First-principles data

When Nb on Si's site in β-Si3N4 [P63/m] is calculated with DD-RSH-CAM (remark: this charge state isn't settled), the distance between Nb and its nearest neighbor N in the +1 charge state is 1.90 Å, the niobium displacement from the lattice site in the +1 charge state is 0.12 Å, the distance between Nb and its nearest neighbor N in the 0 charge state is 1.93 Å, the niobium displacement from the lattice site in the 0 charge state is 0.22 Å, the distance between Nb and its nearest neighbor N in the -1 charge state is 1.97 Å and the niobium displacement from the lattice site in the -1 charge state is 0.33 Å.